First-principles data

[WC] NpOs2 [Fd-3m]: calculated E_gap = 0.00 eV [measured: band gap 0 eV (a metal, no gap)]
[hybrid DFT (HSE06)] Sn3ZnO4 [Amm2, #38]: calculated E_gap = 1.30 eV